Calculated properties

When ordered CdPbSe0.5Te1.5 (R3m) is calculated with LDA (remark: without LO-TO splitting), the top zone-centre optical mode is 179 cm⁻¹.
We ran GGA-PBEsol on MgCd3Hg2S6 (P3m1) (uniaxially strained by +0.8% along [11-20]) (remark: without LO-TO splitting) and found that its top zone-centre optical mode is 356 cm⁻¹.
When ordered In0.4Ga0.6P0.6As0.4 (R3m) (+1.5% (11-20) biaxial strain) is calculated with MACE-MPA-0+D3(BJ) (machine-learned potential) (remark: without LO-TO splitting), the top zone-centre optical mode is 353 cm⁻¹.
When EuAgSeF (P4/nmm) (+2% uniaxial strain along [110]) is calculated with r²SCAN (remark: without LO-TO splitting), the top zone-centre optical mode is 281 cm⁻¹.
We ran HSE on BaLiSi (P63/mmc) (remark: without LO-TO splitting) and found that its top zone-centre optical mode is 317 cm⁻¹.
We ran LDA on AgGa2S3I (Cm) (remark: without LO-TO splitting) and found that its top zone-centre optical mode is 369 cm⁻¹.
We ran HSE12 on Ti2Cr (Cmcm) (remark: without LO-TO splitting) and found that its top zone-centre optical mode is 334 cm⁻¹.
We ran HSE on Y2Ni2Ga (Immm) (+0.75% (001) biaxial strain) (remark: without LO-TO splitting) and found that its top zone-centre optical mode is 191 cm⁻¹.
When NaLi2YAs2 (P-3m1) is calculated with GGA-PBEsol (remark: without LO-TO splitting), the top zone-centre optical mode is 414 cm⁻¹.
We ran GGA-PBEsol on Zr2PdSb3 (P-4m2) (-1.5% (001) biaxial strain) (remark: without LO-TO splitting) and found that its top zone-centre optical mode is 202 cm⁻¹.
When Be4Se3O (P-43m) is calculated with LDA (remark: without LO-TO splitting), the top zone-centre optical mode is 655 cm⁻¹.
When barium fluosilicate (BaSiF6) (Fm-3m) is calculated with PBEsol+D3 (remark: without LO-TO splitting), the top zone-centre optical mode is 713 cm⁻¹.
We ran GGA-PBEsol on Mg3Ir2RhSn3 (P-62m) (remark: without LO-TO splitting) and found that its top zone-centre optical mode is 279 cm⁻¹.
We ran PET-OMAD-S (machine-learned potential) on SiSSe (I212121) (remark: without LO-TO splitting) and found that its top zone-centre optical mode is 521 cm⁻¹.
We ran PET-OMAD-S (machine-learned potential) on Mg2GeSe4 (Fd-3m) (at 1.5 GPa) (remark: without LO-TO splitting) and found that its top zone-centre optical mode is 302 cm⁻¹.
When Na2Li2BaP2 (R-3m) is calculated with r²SCAN (remark: without LO-TO splitting), the top zone-centre optical mode is 353 cm⁻¹.